Relaxed structures from a DFT study of the ligand transfer O* + WOF4 → O-WOF3* + F*, which hands F to a top Hf atom (originally bonded to 6 O) on bare monoclinic HfO2(-111)

They can include metastable forms and reference structures, such as a clean host or a free molecule. Learned potentials proposed many of the starting structures, and made any amorphous part.

A slab (F4Hf36O73W), relaxed in r2SCAN+rVV10 with the first 36 atoms held:
114
Lattice="11.8704 0 0 -4.9449 11.0328 0 0 0 25" pbc="T T F"
O 7.925 3.174 6
O 2.319 6.852 6
O -3.286 10.529 6
O 10.59 0.415 6.448
O 4.985 4.093 6.448
O -0.62 7.771 6.448
O 4.385 0.5 6.553
O -1.22 4.177 6.553
O 5.045 7.855 6.553
O 8.164 0.628 6.949
Hf 9.442 2.306 6.904
O 2.559 4.306 6.949
Hf 3.837 5.984 6.904
O -3.046 7.983 6.949
Hf -1.768 9.662 6.904
O 1.771 1.988 7.136
O 8.036 5.665 7.136
O 2.431 9.343 7.136
Hf 3.791 2.556 7.16
Hf -1.815 6.234 7.16
Hf 4.451 9.911 7.16
Hf 6.25 0.095 7.445
Hf 0.579 0.316 7.425
Hf 0.645 3.773 7.445
Hf 6.844 3.994 7.425
Hf 6.91 7.45 7.445
Hf 1.239 7.671 7.425
O 5.826 2.099 7.943
O 0.221 5.776 7.943
O 6.486 9.454 7.943
O -0.571 2.208 8.154
O 5.695 5.886 8.154
O 0.089 9.564 8.154
O 8.513 3.061 8.492
O 2.908 6.738 8.492
O -2.697 10.416 8.492
O 3.734 2.893 9.134
O -1.875 6.543 9.126
O 4.394 10.245 9.129
O 6.633 0.178 9.502
O 1.025 3.849 9.503
O 7.297 7.542 9.493
O 0.221 0.267 9.731
O 6.494 3.937 9.737
O 0.884 7.612 9.725
Hf 5.472 2.034 10.046
Hf -0.101 5.694 10.041
Hf 6.138 9.379 10.032
O 4.226 0.422 10.217
O 4.866 7.789 10.193
Hf -0.312 2.248 10.307
O -1.382 4.098 10.275
Hf 5.991 5.925 10.263
Hf 0.38 9.584 10.267
Hf 8.532 3.523 10.508
Hf 2.925 7.194 10.512
O -1.576 9.033 10.534
Hf -2.663 10.867 10.457
O 9.621 1.666 10.553
O 4.059 5.353 10.572
Hf 8.362 0.067 10.74
Hf -2.837 7.435 10.728
Hf 2.785 3.791 10.754
O 1.765 1.832 11.002
O 8.047 5.501 11.036
O 2.419 9.177 11.03
O 7.216 1.918 11.297
O 1.625 5.584 11.278
O -3.982 9.3 11.273
O -1.073 6.627 11.601
O 5.174 10.252 11.64
O 4.512 2.885 11.659
O 6.064 6.484 12.232
O 0.374 9.96 12.307
O -0.298 2.531 12.388
O 3.162 7.244 12.64
O -2.367 10.974 12.601
O 8.825 3.545 12.675
O 2.415 3.63 12.828
O -3.168 7.387 12.801
O 3.024 10.985 12.809
Hf 1.432 1.679 13.094
Hf 7.577 1.949 13.346
Hf 7.657 5.485 13.323
Hf 2.101 9.059 13.323
Hf -3.599 9.365 13.332
Hf 1.981 5.617 13.455
O 6.497 3.774 13.592
O -0.024 5.049 13.598
Hf -1.136 6.882 13.574
Hf 5.121 10.578 13.61
O 0.241 0.128 13.682
Hf 4.512 3.292 13.665
O 0.873 7.398 13.735
Hf 5.087 7.165 13.826
O 6.387 8.845 13.826
O 5.625 1.451 13.868
Hf -0.472 10.72 13.913
Hf -1.36 3.54 13.982
O 4.074 5.29 13.953
O 9.451 1.497 14.148
O -1.738 8.976 14.218
O -2.384 5.435 14.265
O 3.948 9.027 14.301
O 3.101 1.717 14.437
O 6.595 6.294 14.742
O 1.033 9.901 14.782
O 0.705 2.548 14.962
F 1.969 4.777 15.318
F 4.032 3.312 15.941
F 10.272 3.446 15.878
W 2.175 2.602 16.021
O 2.131 1.13 16.851
F 1.884 3.636 17.519

A slab (F4Hf36O73W), relaxed in r2SCAN+rVV10 with the first 36 atoms held:
114
Lattice="11.8704 0 0 -4.9449 11.0328 0 0 0 25" pbc="T T F"
O 7.925 3.174 6
O 2.319 6.852 6
O -3.286 10.529 6
O 10.59 0.415 6.448
O 4.985 4.093 6.448
O -0.62 7.771 6.448
O 4.385 0.5 6.553
O -1.22 4.177 6.553
O 5.045 7.855 6.553
O 8.164 0.628 6.949
Hf 9.442 2.306 6.904
O 2.559 4.306 6.949
Hf 3.837 5.984 6.904
O -3.046 7.983 6.949
Hf -1.768 9.662 6.904
O 1.771 1.988 7.136
O 8.036 5.665 7.136
O 2.431 9.343 7.136
Hf 3.791 2.556 7.16
Hf -1.815 6.234 7.16
Hf 4.451 9.911 7.16
Hf 6.25 0.095 7.445
Hf 0.579 0.316 7.425
Hf 0.645 3.773 7.445
Hf 6.844 3.994 7.425
Hf 6.91 7.45 7.445
Hf 1.239 7.671 7.425
O 5.826 2.099 7.943
O 0.221 5.776 7.943
O 6.486 9.454 7.943
O -0.571 2.208 8.154
O 5.695 5.886 8.154
O 0.089 9.564 8.154
O 8.513 3.061 8.492
O 2.908 6.738 8.492
O -2.697 10.416 8.492
O 3.734 2.901 9.132
O -1.874 6.537 9.129
O 4.395 10.25 9.128
O 6.634 0.181 9.501
O 1.028 3.854 9.508
O 7.295 7.54 9.491
O 0.222 0.27 9.734
O 6.494 3.939 9.737
O 0.885 7.609 9.732
Hf 5.47 2.034 10.046
Hf -0.099 5.694 10.043
Hf 6.138 9.38 10.032
O 4.224 0.419 10.205
O 4.863 7.792 10.189
Hf -0.306 2.251 10.314
O -1.379 4.099 10.281
Hf 5.989 5.924 10.262
Hf 0.378 9.589 10.272
Hf 8.533 3.525 10.505
Hf 2.925 7.201 10.512
O -1.577 9.027 10.527
Hf -2.664 10.865 10.453
O 9.624 1.67 10.558
O 4.057 5.356 10.58
Hf 8.362 0.071 10.737
Hf -2.837 7.434 10.727
Hf 2.795 3.781 10.766
O 1.775 1.834 11.004
O 8.043 5.503 11.038
O 2.416 9.186 11.027
O 7.219 1.923 11.292
O 1.626 5.577 11.302
O -3.988 9.291 11.269
O -1.071 6.626 11.609
O 5.174 10.254 11.64
O 4.503 2.866 11.652
O 6.057 6.49 12.231
O 0.365 9.977 12.309
O -0.285 2.533 12.395
O 3.148 7.263 12.633
O -2.372 10.942 12.574
O 8.826 3.554 12.672
O -3.168 7.386 12.801
O 3.025 10.995 12.809
O 2.441 3.624 12.866
Hf 1.462 1.655 13.104
Hf 7.58 1.957 13.34
Hf 7.656 5.496 13.321
Hf 2.081 9.083 13.333
Hf -3.603 9.362 13.329
Hf 1.988 5.635 13.438
O 6.492 3.789 13.572
O -0.008 5.057 13.615
Hf -1.135 6.889 13.58
Hf 5.119 10.584 13.608
O 0.243 0.132 13.699
Hf 4.524 3.284 13.688
Hf 5.078 7.175 13.822
O 0.876 7.403 13.753
O 6.38 8.851 13.825
O 5.638 1.463 13.868
Hf -0.503 10.746 13.924
Hf -1.349 3.545 13.96
O 4.036 5.324 13.961
O 9.454 1.507 14.147
O -1.745 8.975 14.224
O -2.38 5.435 14.266
O 3.94 9.038 14.302
O 3.086 1.569 14.459
O 6.586 6.301 14.738
O 1.014 9.921 14.788
O 0.844 2.602 14.92
F 1.907 4.793 15.438
O 3.952 3.386 15.801
F -1.504 3.426 15.863
W 2.29 2.821 16.003
F 2.401 1.231 16.937
F 1.704 3.492 17.606
